* SrPb4Se4S (space group Immm, #71), (100)-plane biaxial strain: -3%: HSE lattice constant a 4.451 Å, lattice constant b 5.955 Å, lattice constant c 21.12 Å, density 7.500 g/cm³, mean distance to the nearest neighbour 2.979 Å, shortest distance from Se to its first shell of neighbours 2.979 Å
* Na6CdSn2 (space group C2/m, #12), under 6 GPa pressure: r²SCAN lattice constant a 9.564 Å, lattice constant b 5.161 Å, lattice constant c 8.474 Å, density 3.878 g/cm³, mean distance to the nearest neighbour 2.894 Å, shortest distance from Na to its first shell of neighbours 2.968 Å
* GeC (space group P63/mmc), -2.4% uniaxial strain along [0001]: r2SCAN+rVV10 lattice constant a 3.215 Å, density 4.465 g/cm³, mean distance to the nearest neighbour 1.856 Å, shortest distance from C to its first shell of neighbours 1.856 Å, longest distance from C to its first shell of neighbours 1.856 Å, mean transverse strain 0.006 %
* Mg2BeCd3Se6 (space group P3m1): HSE lattice constant a 4.180 Å, lattice constant c 20.70 Å, density 4.604 g/cm³, mean distance to the nearest neighbour 2.522 Å
* Mn3Fe3Co2Ni2 (space group P4mm), -2.25% biaxial strain in the (001) plane: GGA-PBEsol (remark: doubtful) lattice constant a 2.380 Å, lattice constant c 17.89 Å, density 9.297 g/cm³, mean distance to the nearest neighbour 2.380 Å, shortest distance from Ni to its first shell of neighbours 2.380 Å, longest distance from Ni to its first shell of neighbours 2.499 Å
* Zr4NiPt3Ge4 (space group Pm, #6), uniaxially strained by +3% along [010]: r²SCAN lattice constant a 6.600 Å, lattice constant b 4.075 Å, lattice constant c 7.561 Å, density 10.61 g/cm³, mean distance to the nearest neighbour 2.598 Å, shortest distance from Pt to its first shell of neighbours 2.521 Å
* MoAu4 (space group C2/m, #12), (010)-plane biaxial strain: +2%: GGA-PBEsol lattice constant a 9.193 Å, lattice constant b 3.963 Å, lattice constant c 6.487 Å, density 17.47 g/cm³, mean distance to the nearest neighbour 2.806 Å, shortest distance from Mo to its first shell of neighbours 2.845 Å
* Co2PtNi (space group Pmma), at 4 GPa: GGA-PBEsol lattice constant a 3.608 Å, lattice constant b 3.553 Å, lattice constant c 7.158 Å, density 13.45 g/cm³, mean distance to the nearest neighbour 2.459 Å, shortest distance from Ni to its first shell of neighbours 2.520 Å
* CsO2Cl (space group Cmcm), +1.5% biaxial strain in the (100) plane: HSE lattice constant a 6.526 Å, lattice constant b 7.012 Å, lattice constant c 8.610 Å, density 3.377 g/cm³, mean distance to the nearest neighbour 1.957 Å, shortest distance from Cs to its first shell of neighbours 3.174 Å
* alpha-rhombohedral boron, uniaxially strained by +0.8% along [11-20]: HSE lattice constant a 4.880 Å, lattice constant c 12.49 Å, density 2.496 g/cm³, mean distance to the nearest neighbour 1.718 Å, shortest distance from B to its first shell of neighbours 1.666 Å, longest distance from B to its first shell of neighbours 2.028 Å [measured: unstrained B (α-rhombohedral, R-3m): a = 4.91, c = 12.57 Å, density = 2.45 g/cm³]
* Ta2NbSbO10 (space group Pm, #6), (010)-plane biaxial strain: +1.5%: GGA-PBEsol lattice constant a 5.346 Å, lattice constant b 3.543 Å, lattice constant c 12.62 Å, density 5.116 g/cm³, mean distance to the nearest neighbour 1.878 Å, shortest distance from Nb to its first shell of neighbours 1.807 Å
* Rb2AlF6 (space group P-3m1, #164), under 15 GPa pressure: GGA-PBEsol lattice constant a 5.458 Å, lattice constant c 4.147 Å, density 4.841 g/cm³, mean distance to the nearest neighbour 1.966 Å, mean distance from the Rb site to its 12 nearest neighbours 2.699 Å